Calculated properties

Calculations on NbWMoS6 (Cm, no. 8) with GFN1-xTB (tight binding) yield a volume of 16.7 Å³/atom.